Compound; Symmetry; Case; Functional; N(E) within ~0.4 eV of EF [states/eV per atom]
Si11C; Pm; +1% biaxial strain in (001), no Poisson relaxation; DFT (PBEsol); 0.069